{"formula": "CuPtSe3", "sg": "C2/m", "xc": "DFT (r2SCAN)", "Drude plasma energy ħΩ_p [eV]": 2.48, "r.m.s. Fermi speed [×10⁵ m/s]": 2.90, "ρλ [×10⁻¹⁶ Ω m²]": 25.0, "lowest plasma frequency ω_p [eV]": 1.38, "maximum plasma energy ħω_p [eV]": 3.31, "figure of merit ρλ along the optimal transport axis [×10⁻¹⁶ Ω m²]": 15.0}
{"formula": "LaYPd6", "sg": "P4/mmm", "xc": "DFT (r2SCAN)", "G-modulus [GPa]": 52.4, "elastic modulus (E) [GPa]": 138, "Poisson's ratio (μ)": 0.32, "volumetric mass density [g/cm^3]": 10.1, "modulus of hydrostatic compression [GPa]": 127, "elastic anisotropy index Aᵁ": 0.10}
{"formula": "HfFeSn", "sg": "P-62m", "xc": "DFT (r2SCAN)", "Hf 5d PDOS per atom integrated over occupied states": 3.2, "Hf 5d-band center vs. E_F (occupied states) [eV]": -2.28, "Fe 3d PDOS per atom integrated over occupied states": 6.9, "Fe 3d-band center vs. E_F (occupied states) [eV]": -1.90, "Sn 5s PDOS per atom integrated over occupied states": 1.3, "Sn 5s-band center vs. E_F (occupied states) [eV]": -8.32}
{"formula": "Rb3KAu2Bi2", "sg": "Pm", "xc": "r²SCAN+rVV10", "formation energy from the elements [eV per atom]": -0.48}
{"formula": "C20H28CoNa2O26", "sg": "P-1", "xc": "r²SCAN+U+rVV10", "single-crystal elastic constant C45 [GPa]": -4.7, "single-crystal elastic constant C46 [GPa]": 0.0, "single-crystal elastic constant C56 [GPa]": 0.5}
{"formula": "NaAtO2F2", "sg": "Cmcm", "xc": "r²SCAN shifted to the HSE06 gap + spin-orbit coupling", "energy at which direct absorption first reaches 1 per micrometre [eV]": 4.98, "calculated E_onset − E_g [eV]": 0.40, "energy at which direct absorption first reaches 10 per micrometre [eV]": 4.98, "589 nm absorption coefficient due to k-conserving transitions [per μm]": 0.00, "theoretical maximum power conversion efficiency of a 0.5 μm thick solar cell from direct absorption [%]": 0.0}
{"formula": "BaAg2SnGe", "sg": "P4/nmm", "xc": "DFT (r2SCAN)", "L* (CIELAB colour)": 70, "CIELAB red-green coordinate a*": 8, "b* (CIELAB color)": 1, "chroma (C*_ab)": 8}
{"formula": "Fr2TlMo3F12", "sg": "R-3m", "xc": "r²SCAN+U", "modulus of the molybdenum nuclear quadrupole coupling e²Qq/h [MHz]": 5.87, "highest-frequency Mo NQR line [MHz]": 1.75}
{"formula": "CrTaSe4", "sg": "P2/m", "xc": "r²SCAN+rVV10", "modulus of the tantalum nuclear quadrupole coupling e²Qq/h [MHz]": 991, "highest-frequency Ta NQR line [MHz]": 190}
{"formula": "YSc2Ag3", "sg": "P4/mmm", "xc": "DFT (r2SCAN)", "mean atoms-in-molecules (AIM) basin volume for Y [Å^3]": 17.1, "mean atoms-in-molecules (AIM) basin volume for Sc [Å^3]": 12.2, "mean atoms-in-molecules (AIM) basin volume for Ag [Å^3]": 28.5}
{"formula": "BaAl2Ge2O8 feldspar", "xc": "DFT (r2SCAN)", "Ge–O nearest-neighbor distance [angstrom]": 1.73, "Al–O nearest-neighbor distance [angstrom]": 1.74, "Ba–O nearest-neighbor distance [angstrom]": 2.63}
{"formula": "Pa3PuO8", "sg": "Pm-3m", "xc": "DFT (r2SCAN)", "μ_Pa [μ_B]": 0.50, "μ_Pu [μ_B]": 4.45}